In-substituted Pbca ZrO2 (antipolar orthorhombic), In/(all cations) = 6.25%, compensating O vacancy site fraction = 1.56%, fully relaxed, single Zr30In2O63 SQS | DFT-LDA (remark: not checked against measurements) | energy relative to the polar orthorhombic Pca2_1 phase -10.4 meV per formula unit
AlZr5Sb3 (P63/mcm), r2SCAN-relaxed structure | PBEsol + Boltzmann transport with a constant mean free path (remark: not checked against measurements) | transverse ordinary magnetoresistance Δρ/ρ_0 (three-axis mean, B × mean free path = 100 T·nm) 5.5 % | transverse ordinary magnetoresistance Δρ/ρ_0 (three-axis mean, B × mean free path = 1000 T·nm) 110 % | three-axis-averaged longitudinal orbital magnetoresistance at Bλ = 100 T·nm 2.8 % | three-axis-averaged longitudinal orbital magnetoresistance at Bλ = 1000 T·nm 28 %
isolated slab with 7 metal-atom layers built from bulk non-polar Pbcn Hf0.5Zr0.5O2 in the (011) orientation, indexed with a = 4.9 Å, b = 5.7 Å, c = 5.2 Å, alternating Hf/Zr layers, no adsorbates | LDA on r²SCAN+rVV10 geometries (remark: not checked against measurements) | specific surface energy (mean of both faces) 1.76 J/m^2 | relative energy ΔE referenced to monoclinic P21/c bulk 794.2 meV per cation | energy of the uncleaved crystal above the bulk monoclinic phase (space group P21/c) 194.4 meV per cation | vacuum-level difference ΔE_vac between the two sides (absolute value) 0.24 eV
an O vacancy holding two H in amorphous In-Ga-Zn oxide (In:Ga:Zn = 1:4:1), mean over sites | DD-PBE0 + transition-state theory with r²SCAN prefactors (remark: a learned potential made the glass; not checked against measurements) | base-10 logarithm of the transition-state-theory rate (per second) of the lowest-barrier H hop between metal neighbors, q = 0, 100 °C 0.7 | base-10 logarithm of the transition-state-theory rate (per second) of the lowest-barrier H hop between metal neighbors, q = 0, 250 °C 4.2 | base-10 logarithm of the transition-state-theory rate (per second) of the lowest-barrier H hop between metal neighbors, q = 0, 400 °C 6.2
wurtzite AlN co-doped with Mg (4.17% of cation sites) and V (2.08% of cation sites), stress-free, single Al45Mg2VN48 special quasirandom structure, collective polarization reversal through the hexagonal-BN-like intermediate | DFT-LDA (remark: the same calculation in r2SCAN+rVV10 missed its lab check; real films switch at far lower fields) | forward intrinsic coercive field (maximum-slope estimate from the switching path) 24.7 MV/cm | E_c,int from the path's maximum slope, backward direction 24.6 MV/cm
amorphous In-Ga-Zn-O (In:Ga:Zn = 4:2:3), O atom (bonded to 3 In and 1 Ga at 1.86 to 2.28 Å), non-defective cell, melt-quench realization 4 | LAK on r²SCAN geometries (remark: such values missed their lab check; a learned potential made the glass) | ¹⁷O NMR quadrupolar coupling parameter C_Q 2.52 MHz
β-Ga2O3, C_{O}-H_{i} pair, charge +3, at a 3-fold site of O, C1 but nearly Cs symmetry, local vibrational mode: the 4th highest of 5 | r2SCAN meta-GGA (remark: its lab check passed, but had no case like this) | harmonic isotopic shift Δν relative to ¹²C on ¹³C labeling of the defect's C atom -23.8 1/cm
gaseous ZrF4(PH3)⁺, doublet, in loosely held pieces, cation of: tetrafluoro(phosphine)zirconium | ωB97X-D3(BJ) | net atomic charge of zirconium in the Hirshfeld scheme 1.13 e | least positive Hirshfeld partial charge among the fluorine atoms -0.23 e | most positive Hirshfeld charge on a single F atom -0.22 e | Hirshfeld spin density on Zr 0.01 | minimum stockholder (Hirshfeld) spin population at an individual F atom 0.00 | highest F Hirshfeld spin population 0.08